DFT results

| compound | symmetry | case | functional | density of states within about 0.4 eV of the Fermi level [states/eV per atom] |
|---|---|---|---|---|
| Ta$_{3}$TiC$_{2}$Sn$_{2}$ | P3m1 | neutral C-site vacancy (V$_{\mathrm{C}}$) (next to 6 Ta), supercell size: 32 atoms | v2-sregTM | 0.524 |
| HfCu$_{8}$In$_{3}$ | P3m1 | neutral Hf-on-Cu antisite (Hf$_{\mathrm{Cu}}$) (site 4 of 4), supercell size: 36 atoms | HSE06 | 0.315 |